compound & case & theory & remark & result \\
\hline
aqueous cleavage of the Si-B bond of SiH2(OH)-BH3⁻ (a cluster model of boron-doped silicon) by HF & direct reaction in 1 M etchant without forming an adduct, 3 extra explicit solvent waters & PBE0-D3(BJ)/SMD//B3LYP-D4 & this method missed its lab check & Gibbs energy of activation at 25 °C taken as the largest increase from the reactants or any preceding minimum 73.2 kJ mol⁻¹; per-bond log10 TST rate (rate in s⁻¹) for 1 M etchant at T = 25 °C 0.0 \\
aqueous cleavage of the Si-Si bond of Si(OSiH3)(SiH3)(OH)-SiH3 (a cluster model of silicon with oxygen) by F⁻ & 3 additional explicit water molecules, 1 M etchant, associative mechanism & PBE0-D3(BJ)/SMD//B3LYP-D4 & this method missed its lab check & Gibbs energy of activation at 25 °C taken as the largest increase from the reactants or any preceding minimum 52.3 kJ mol⁻¹; per-bond log10 TST rate (rate in s⁻¹) for 1 M etchant at T = 25 °C 3.6 \\
aqueous cleavage of the Sn-O bond of Sn(CH3)(OH)2-OSn(OH)2CH3 (a cluster model of a tin-oxo resist) by Cl⁻ & 3 added explicit waters, c(etchant) = 1 mol/L, via initial addition of the new group to the metal & r2SCAN-D4/SMD//B3LYP-D4 & this method missed its lab check; the metal has fewer neighbors than in many solids, so may react far more easily than its film; the metal may hold too few waters; ωB97M-V's barriers on metals are below measured ones; forms with a further bridge, which can be much lower, were left out & Gibbs energy of activation at 25 °C taken as the largest increase from the reactants or any preceding minimum 33.0 kJ mol⁻¹; per-bond log10 TST rate (rate in s⁻¹) for 1 M etchant at T = 25 °C 7.0 \\
oxidation of the Si–H bond in Si(OH)3-H by H2O2 in aqueous solution & with 3 more explicit water molecules and 1 mol dm⁻³ etchant, oxidation in more than one step, not the most favourable route found & DLPNO-CCSD(T)/CBS//B3LYP-D4 plus ωB97M-V/SMD solvation & this method missed its lab check & Gibbs energy of activation at 25 °C taken as the largest increase from the reactants or any preceding minimum 128.0 kJ mol⁻¹ \\
the aqueous cleavage of the B-O bond of B(OH)2-OSi(OH)3 (a cluster model of borosilicate glass) by NH2OH (by its O) & 3 further explicit waters, etchant at 1 mol/L, an alternative to the lowest path found, associative path & LC-ωPBE-D3(BJ)/SMD//B3LYP-D4 & this method missed its lab check & Gibbs energy of activation at 25 °C taken as the largest increase from the reactants or any preceding minimum 54.9 kJ mol⁻¹ \\
the aqueous cleavage of the Si-N bond of Si(OH)3-NHCH3 (a cluster model of SiCN) by OH⁻ & 3 further explicit waters, etchant at 1 mol/L, associative path & DLPNO-CCSD(T)/CBS//B3LYP-D4 plus ωB97M-V/SMD solvation & this method missed its lab check; ωB97M-V's Si-N barriers are far below those from measured etch rates & Gibbs energy of activation at 25 °C taken as the largest increase from the reactants or any preceding minimum 49.5 kJ mol⁻¹; per-bond log10 TST rate (rate in s⁻¹) for 1 M etchant at T = 25 °C 4.1 \\
H2PO4⁻-promoted Si–O bond hydrolysis of the SiO2 cluster model Si(OSiH3)F2-OSiH3 in water & 3 additional explicit water molecules, 1 M etchant, associative mechanism & PBE0-D3(BJ)/SMD//B3LYP-D4 & this method missed its lab check & Gibbs energy of activation at 25 °C taken as the largest increase from the reactants or any preceding minimum 44.8 kJ mol⁻¹; per-bond log10 TST rate (rate in s⁻¹) for 1 M etchant at T = 25 °C 4.9 \\
aqueous-phase scission of the silicon–germanium bond in Si(SiH3)2(OH)-GeH3 (a molecular model for SiGe) by the F⁻ ion & 3 additional explicit H₂O, etchant at 1 mol L⁻¹, alternative pathway (direct, no adduct) rather than the lowest found & ωB97M-V/SMD//B3LYP-D4 & this method missed its lab check; ωB97M-V's barriers for Ge and SiGe are far above those from measured etch rates & Gibbs energy of activation at 25 °C taken as the largest increase from the reactants or any preceding minimum 56.4 kJ mol⁻¹ \\
aqueous cleavage of the Si-O bond of Si(OH)3-OB(OH)3⁻ (a cluster model of borosilicate glass) by water & associative mechanism in pure water, 3 extra explicit H2O, alternative to the lowest-energy path found & r2SCAN-D4/SMD//B3LYP-D4 & this method missed its lab check & Gibbs energy of activation at 25 °C taken as the largest increase from the reactants or any preceding minimum 102.3 kJ mol⁻¹ \\
aqueous-phase reaction of F⁻ with SiH2F-SiH3 (Si cluster model) that breaks the Si-Si bond & 3 additional explicit water molecules, 1 M etchant, associative mechanism & r2SCAN-D4/SMD//B3LYP-D4 & this method missed its lab check; rough, as its top isn't a saddle & Gibbs energy of activation at 25 °C taken as the largest increase from the reactants or any preceding minimum 69.2 kJ mol⁻¹; per-bond log10 TST rate (rate in s⁻¹) for 1 M etchant at T = 25 °C 0.7 \\
aqueous SiHF2-GeH3 + HF reaction (Si–Ge cleavage, SiGe cluster model) & 3 additional explicit water molecules, 1 M etchant, associative mechanism & ωB97M-V/C-PCM//B3LYP-D4 & this method missed its lab check; ωB97M-V's barriers for Ge and SiGe are far above those from measured etch rates & Gibbs energy of activation at 25 °C taken as the largest increase from the reactants or any preceding minimum 75.8 kJ mol⁻¹; per-bond log10 TST rate (rate in s⁻¹) for 1 M etchant at T = 25 °C -0.5 \\
Ge-H scission by OH⁻ (aq., Ge(SiH3)2(OH)-H cluster for SiGe) & 3 additional explicit water molecules, 1 M etchant, associative mechanism & LC-ωPBE-D3(BJ)/SMD//B3LYP-D4 & this method missed its lab check; rough, as its top isn't a saddle; ωB97M-V's barriers for Ge and SiGe are far above those from measured etch rates & Gibbs energy of activation at 25 °C taken as the largest increase from the reactants or any preceding minimum 107.3 kJ mol⁻¹; per-bond log10 TST rate (rate in s⁻¹) for 1 M etchant at T = 25 °C -6.0 \\
aqueous cleavage of the Zn-O bond of Zn(OH)(H2O)2-OGa(OH)2(H2O) (a cluster model of an oxide of In, Ga, Zn or Sn, such as IGZO or ITO) by HF with H3O⁺ & microsolvated by 3 additional H2O, c(preassociated etchant) = 1 mol/L, entering ligand first adds to the metal center & PBE0-D3(BJ)/SMD//B3LYP-D4 & this method missed its lab check; the metal has fewer neighbors than in many solids, so may react far more easily than its film; the metal may hold too few waters; ωB97M-V's barriers on metals are below measured ones; forms with a further bridge, which can be much lower, were left out & Gibbs energy of activation at 25 °C taken as the largest increase from the reactants or any preceding minimum 23.0 kJ mol⁻¹; per-bond log10 TST rate (rate in s⁻¹) for 1 M preassociated etchant at T = 25 °C 8.8 \\
aqueous cleavage of the Si-N bond of Si(OH)3-NH2 (a cluster model of silicon nitride) by NH2OH (by its O) & 3 additional explicit water molecules, 1 M etchant, associative mechanism & ωB97M-V/C-PCM//B3LYP-D4 & this method missed its lab check; ωB97M-V's Si-N barriers are far below those from measured etch rates & Gibbs energy of activation at 25 °C taken as the largest increase from the reactants or any preceding minimum 60.4 kJ mol⁻¹; per-bond log10 TST rate (rate in s⁻¹) for 1 M etchant at T = 25 °C 2.2 \\
the aqueous cleavage of the Ge-Si bond of Ge(SiH3)2(OH)-SiH3 (a cluster model of SiGe) by water & 3 further explicit waters, in pure water, an alternative to the lowest path found, direct path with no adduct & PBE0-D3(BJ)/SMD//B3LYP-D4 & this method missed its lab check; ωB97M-V's barriers for Ge and SiGe are far above those from measured etch rates & Gibbs energy of activation at 25 °C taken as the largest increase from the reactants or any preceding minimum 160.7 kJ mol⁻¹ \\
the aqueous cleavage of the Sc-O bond of ScF2(H2O)-OSc(OH)2(H2O) (a cluster model of Sc2O3) by HF with H3O⁺ & 3 further explicit waters, etchant at 1 mol/L, its parts already together, a path on which the metal first binds the new group & ωB97M-V/SMD//B3LYP-D4 & this method missed its lab check; the metal has fewer neighbors than in many solids, so may react far more easily than its film; the metal may hold too few waters; ωB97M-V's barriers on metals are below measured ones; forms with a further bridge, which can be much lower, were left out & Gibbs energy of activation at 25 °C taken as the largest increase from the reactants or any preceding minimum 51.0 kJ mol⁻¹; per-bond log10 TST rate (rate in s⁻¹) for 1 M preassociated etchant at T = 25 °C 3.9 \\
wet-chemical oxidation by aqueous HO2⁻ of the Ge-H bond in GeH2(GeH3)-H (cluster model for germanium) & one-step oxidation, [etchant] = 1 M, 3 extra explicit H2O & ωB97M-V/SMD//B3LYP-D4 & this method missed its lab check; B3LYP-D4 and ωB97M-V disagree, so the saddle may be misplaced; probably too high, as this functional overestimates saddles with a long O-O bond; ωB97M-V's barriers for Ge and SiGe are far above those from measured etch rates & Gibbs energy of activation at 25 °C taken as the largest increase from the reactants or any preceding minimum 139.9 kJ mol⁻¹; per-bond log10 TST rate (rate in s⁻¹) for 1 M etchant at T = 25 °C -11.7; decimal logarithm of the second-order Eyring rate coefficient per bond in dm³ mol⁻¹ s⁻¹ at 25 °C and infinite dilution -11.7 \\
the aqueous cleavage of the Al-O bond of Al(OH)F(H2O)-OAl(OH)2(H2O) (a cluster model of Al2O3) by OH⁻ & 3 further explicit waters, etchant at 1 mol/L, hydrolysis & ωB97M-V/SMD//B3LYP-D4 & this method missed its lab check; the metal has fewer neighbors than in many solids, so may react far more easily than its film; the metal may hold too few waters; ωB97M-V's barriers on metals are below measured ones; forms with a further bridge, which can be much lower, were left out & Gibbs energy of activation at 25 °C taken as the largest increase from the reactants or any preceding minimum 31.0 kJ mol⁻¹; per-bond log10 TST rate (rate in s⁻¹) for 1 M etchant at T = 25 °C 7.4 \\
Si–O bond cleavage in Si(OH)3-OSiF3 (a cluster model of SiO2) by OH⁻ in aqueous solution & microsolvated by 3 extra waters, 1 mol/L etchant, associative route, not the most favorable path found & LC-ωPBE-D3(BJ)/SMD//B3LYP-D4 & this method missed its lab check & Gibbs energy of activation at 25 °C taken as the largest increase from the reactants or any preceding minimum 65.3 kJ mol⁻¹ \\
the aqueous cleavage of the Sn-O bond of Sn(OH)3-OSn(OH)3 (a cluster model of SnO2) by OH⁻ & 3 further explicit waters, etchant at 1 mol/L, hydrolysis & PBE0-D3(BJ)/SMD//B3LYP-D4 & this method missed its lab check; the metal has fewer neighbors than in many solids, so may react far more easily than its film; the metal may hold too few waters; ωB97M-V's barriers on metals are below measured ones; forms with a further bridge, which can be much lower, were left out & Gibbs energy of activation at 25 °C taken as the largest increase from the reactants or any preceding minimum 38.8 kJ mol⁻¹; per-bond log10 TST rate (rate in s⁻¹) for 1 M etchant at T = 25 °C 6.0 \\
aqueous MoO2(OH)-OMoO2OH + NH3 reaction (Mo–O cleavage, MoO3 cluster model) & 3 added explicit waters, c(etchant) = 1 mol/L, via initial addition of the new group to the metal & ωB97M-V/C-PCM//B3LYP-D4 & this method missed its lab check; the metal has fewer neighbors than in many solids, so may react far more easily than its film; the metal may hold too few waters; ωB97M-V's barriers on metals are below measured ones; forms with a further bridge, which can be much lower, were left out & Gibbs energy of activation at 25 °C taken as the largest increase from the reactants or any preceding minimum 63.1 kJ mol⁻¹; per-bond log10 TST rate (rate in s⁻¹) for 1 M etchant at T = 25 °C 1.7 \\
aqueous cleavage of the Ge-Si bond of Ge(OSiH3)3-SiH3 (a cluster model of SiGe under its native oxide) by HF & 3 extra explicit H2O, [etchant] = 1 M, second alternative to the lowest path found, associative & LC-ωPBE-D3(BJ)/SMD//B3LYP-D4 & this method missed its lab check; ωB97M-V's barriers for Ge and SiGe are far above those from measured etch rates & Gibbs energy of activation at 25 °C taken as the largest increase from the reactants or any preceding minimum 204.5 kJ mol⁻¹ \\
the aqueous cleavage of the Si-H bond of SiH(GeH3)F-H (a cluster model of SiGe) by HF2⁻ & 3 further explicit waters, etchant at 1 mol/L, associative path & r2SCAN-D4/SMD//B3LYP-D4 & this method missed its lab check & Gibbs energy of activation at 25 °C taken as the largest increase from the reactants or any preceding minimum 42.8 kJ mol⁻¹; per-bond log10 TST rate (rate in s⁻¹) for 1 M etchant at T = 25 °C 5.3 \\
Si-N bond scission by aqueous H3PO4 in Si(NH2)2(OH)-NHSiH3 (a model cluster for Si3N4) & microsolvated by 3 extra waters, 1 mol/L etchant, associative route, not the most favorable path found & ωB97M-V/SMD//B3LYP-D4 & this method missed its lab check; ωB97M-V's Si-N barriers are far below those from measured etch rates & Gibbs energy of activation at 25 °C taken as the largest increase from the reactants or any preceding minimum 63.6 kJ mol⁻¹ \\